Simulation summary

According to r²SCAN+rVV10 with HSE06 band edges, SrSn(001) [Cmcm]/Rb2S(111) [Fm-3m], coincidence cell 2 (remark: this method failed a lab check: a barrier's change between two metals on one substrate) has an n-type Schottky barrier height of 0.803 eV and a p-type Schottky barrier height of 2.16 eV. At the r²SCAN with HSE06 band edges level, the AlAs(110)/ZrSi interface (remark: this method failed a lab check: a barrier's change between two contacts on one III–V crystal; this method failed a lab check: a barrier's change between two nitrides or other such compounds on Si or Ge) shows an n-type Schottky barrier height of 1.05 eV and a p-type Schottky barrier height of 0.946 eV. At the r²SCAN+rVV10 with HSE06 band edges level, Au(111) [Fm-3m]/Ca3VN3(010) [Cmcm] (remark: this method failed a lab check: a barrier's change between two metals on one substrate) shows an n-type Schottky barrier height of 1.45 eV and a p-type Schottky barrier height of 0.453 eV. According to r²SCAN+rVV10 with HSE06 band edges, NiS(11-20) [R3m]/RbLuS2(10-14) [R-3m] (remark: this method failed a lab check: a barrier's change between two metals on one substrate) has an n-type Schottky barrier height of 2.44 eV and a p-type Schottky barrier height of 0.791 eV. According to r²SCAN+rVV10 with HSE06 band edges, Ni3Se2(10-11) [R32]/Ba3In2O6(001) [I4/mmm] (remark: this method failed a lab check: a barrier's change between two metals on one substrate) has an n-type Schottky barrier height of -0.0386 eV and a p-type Schottky barrier height of 2.15 eV. At the r²SCAN+rVV10 with HSE06 band edges level, Mg(10-10)/1L TiS3 (remark: the sheet didn't stay whole; this method failed a lab check: a barrier's change between two contacts, against spectra) shows an n-type Schottky barrier height of -0.0971 eV and a p-type Schottky barrier height of 1.21 eV. At the r²SCAN with HSE06 band edges level, the Si(001)/Lu5Si3 interface shows an n-type Schottky barrier height of 0.227 eV and a p-type Schottky barrier height of 0.892 eV. At the r²SCAN+rVV10 with HSE06 band edges level, Fm-3m Ir2P(111) on Fddd RuGa2(001) (remark: this method failed a lab check: a barrier's change between two metals on one substrate) shows an n-type Schottky barrier height of 0.861 eV and a p-type Schottky barrier height of -0.272 eV.